Simulation summary

r2SCAN predicts that ScGa (Cmcm) has a crystallographic density Dx of 4.78 g/cm³, an E_hull (compound itself excluded from the hull) of -35 meV atom⁻¹, a cohesive energy of the solid of 4.12 eV per atom and a DOS(EF) of 0.65 per eV per atom.